compound, symmetry, method, volume [Å³ per atom]
GeSiN2O, Cm, MACE-MPA-0 (machine-learned potential), 13.1